Computed values

DFT (LDA) predicts that R<sub>h</sub>^h-stacked bilayer WSe<sub>2</sub> (AbA AbA) (stacking listed bottom to top, anions in uppercase) (remark: not checked against measurements) has a relative energy with respect to AbA BcB stacking of 68.90 meV per unit cell and an interlayer distance between facing atomic planes of 3.811 Å.